DFT results

When interstitial Cr in sinoite (disilicon dinitride oxide) is calculated with DD-RSH-CAM (remark: a lower state may be missing; this method missed its lab check on levels), the 0–0 transition energy for electron capture starting from charge state +2 is 4.84 eV, the E_rel (e⁻ capture at q = +2) is 1.54 eV, the ⟨ħω⟩ (e⁻ capture, initial q = +2) is 67 meV, the lower-bound Huang-Rhys factor for capture of an electron by the defect with charge +2 is 22.9, the classical electron capture barrier ΔEb (initial charge +2) is 1.77 eV and the free-to-bound emission peak (radiative electron capture, initial q = +2) is 3.30 eV.

When interstitial O in β-trisilicon tetranitride in P6₃/m is calculated with DD-RSH-CAM (remark: a lower state may be missing; this method missed its lab check on levels), the ZPL (h⁺ capture at q = -2) is 3.47 eV, the lattice reorganization energy λ (h⁺ capture, initial q = -2) is 1.65 eV, the mean phonon energy ħω for hole capture at q = -2 is 70 meV, the lower bound on the HR factor for hole capture at charge -2 is 23.5, the classical barrier for nonradiative hole capture in charge state -2 is 0.51 eV and the photoluminescence peak energy for radiative recombination of a valence-band hole with the defect in charge state -2 is 1.83 eV.

We ran DD-RSH-CAM on interstitial Ag in ZrO2 in Pca21 (remark: a lower state may be missing; the carriers may be the host's own; this method missed its lab check on levels) and found that its 0–0 transition energy for electron capture starting from charge state +2 is 4.58 eV, its E_rel (e⁻ capture at q = +2) is 1.20 eV, its ⟨ħω⟩ (e⁻ capture, initial q = +2) is 70 meV, its lower-bound Huang-Rhys factor for capture of an electron by the defect with charge +2 is 17.0, its classical electron capture barrier ΔEb (initial charge +2) is 2.38 eV and its free-to-bound emission peak (radiative electron capture, initial q = +2) is 3.38 eV.

We ran DD-RSH-CAM on substitutional Ti on the Al site in GaAl₇N₈ in Cm (ordered alloy, Wyckoff position 4b, coordinated by 4 N at an average distance of 1.89 Å) (remark: this method missed its lab check on levels) and found that its ZPL (h⁺ capture at q = 0) is 3.85 eV, its lattice reorganization energy λ (h⁺ capture, initial q = 0) is 0.90 eV, its mean phonon energy ħω for hole capture at q = 0 is 87 meV, its lower bound on the HR factor for hole capture at charge 0 is 10.3, its classical barrier for nonradiative hole capture in charge state 0 is 2.43 eV and its photoluminescence peak energy for radiative recombination of a valence-band hole with the defect in charge state 0 is 2.96 eV.

When substitutional Mg on the Y site in YAG (yttrium aluminium garnet) is calculated with DD-RSH-CAM (remark: this method missed its lab check on levels), the 0–0 transition energy for electron capture starting from charge state 0 is 5.65 eV, the E_rel (e⁻ capture at q = 0) is 1.57 eV, the ⟨ħω⟩ (e⁻ capture, initial q = 0) is 68 meV, the lower-bound Huang-Rhys factor for capture of an electron by the defect with charge 0 is 23.1, the classical electron capture barrier ΔEb (initial charge 0) is 2.66 eV and the free-to-bound emission peak (radiative electron capture, initial q = 0) is 4.08 eV.

We ran r2SCAN with HSE06 band edges on substitutional Ni on the Al site in YAl₃N₄ in Cm (chemically ordered alloy, 2a site, 4 N neighbors, mean bond length 1.96 Å) (remark: this method missed its lab check on levels) and found that its 0–0 transition energy for electron capture starting from charge state 0 is 2.19 eV, its E_rel (e⁻ capture at q = 0) is 0.73 eV, its ⟨ħω⟩ (e⁻ capture, initial q = 0) is 63 meV, its classical electron capture barrier ΔEb (initial charge 0) is 0.73 eV and its PL FWHM (300 K, electron capture, initial charge 0) is 0.55 eV.

We ran HSE06 hybrid DFT on Mn on Ge's site in GeSi3 in P-4m2 (an ordered alloy) (remark: this method missed its lab check on levels) and found that its ZPL (h⁺ capture at q = -1) is 0.54 eV, its lattice reorganization energy λ (h⁺ capture, initial q = -1) is 0.12 eV, its mean phonon energy ħω for hole capture at q = -1 is 30 meV, its lower bound on the HR factor for hole capture at charge -1 is 4.0, its classical barrier for nonradiative hole capture in charge state -1 is 0.36 eV and its photoluminescence peak energy for radiative recombination of a valence-band hole with the defect in charge state -1 is 0.42 eV.

We ran DD-RSH-CAM on C on Ba's site in rhombohedral BaTiO3 in R3m (remark: not converged with the cell's size) and found that its ZPL (h⁺ capture at q = +1) is 3.75 eV, its lattice reorganization energy λ (h⁺ capture, initial q = +1) is 1.17 eV, its mean phonon energy ħω for hole capture at q = +1 is 85 meV, its lower bound on the HR factor for hole capture at charge +1 is 13.8, its classical barrier for nonradiative hole capture in charge state +1 is 1.41 eV and its photoluminescence peak energy for radiative recombination of a valence-band hole with the defect in charge state +1 is 2.57 eV.

We ran DD-RSH-CAM on interstitial Co in zincblende indium monophosphide in F4̄3m (remark: a lower state may be missing; this method missed its lab check on levels) and found that its ZPL (h⁺ capture at q = +1) is 1.21 eV, its lattice reorganization energy λ (h⁺ capture, initial q = +1) is 0.32 eV, its mean phonon energy ħω for hole capture at q = +1 is 26 meV, its lower bound on the HR factor for hole capture at charge +1 is 12.2, its classical barrier for nonradiative hole capture in charge state +1 is 0.62 eV and its photoluminescence peak energy for radiative recombination of a valence-band hole with the defect in charge state +1 is 0.89 eV.

When substitutional Rh on the Mg site in periclase (magnesium monoxide) is calculated with r2SCAN with HSE06 band edges, the ZPL (h⁺ capture at q = 0) is 3.86 eV, the lattice reorganization energy λ (h⁺ capture, initial q = 0) is 1.50 eV, the mean phonon energy ħω for hole capture at q = 0 is 68 meV, the lower bound on the HR factor for hole capture at charge 0 is 22.0, the classical barrier for nonradiative hole capture in charge state 0 is 0.92 eV and the spectral width of the emission at T = 300 K (h⁺ capture, initial q = 0) is 0.81 eV.

When substitutional P on the N site in InAl₇N₈ in Cm (chemically ordered alloy, 2a site, 4 Al neighbors, mean bond length 1.94 Å) is calculated with HSE06 hybrid DFT, the 0–0 transition energy for electron capture starting from charge state +1 is 3.75 eV, the E_rel (e⁻ capture at q = +1) is 0.85 eV, the ⟨ħω⟩ (e⁻ capture, initial q = +1) is 61 meV, the lower-bound Huang-Rhys factor for capture of an electron by the defect with charge +1 is 13.9, the classical electron capture barrier ΔEb (initial charge +1) is 2.45 eV and the free-to-bound emission peak (radiative electron capture, initial q = +1) is 2.89 eV.

When Co on Cd's site in zinc-blende CdS in F-43m is calculated with r2SCAN with HSE06 band edges (remark: this method missed its lab check on levels), the 0–0 transition energy for electron capture starting from charge state +1 is 1.86 eV, the E_rel (e⁻ capture at q = +1) is 0.26 eV, the ⟨ħω⟩ (e⁻ capture, initial q = +1) is 32 meV, the lower-bound Huang-Rhys factor for capture of an electron by the defect with charge +1 is 8.1, the classical electron capture barrier ΔEb (initial charge +1) is 2.42 eV and the PL FWHM (300 K, electron capture, initial charge +1) is 0.29 eV.